DFT results

| compound | theory | electron barrier from the lower sheet into the upper [eV] |
|---|---|---|
| BiOCl on SnSe2 | r2SCAN+rVV10 with HSE06 band edges | 0.372 |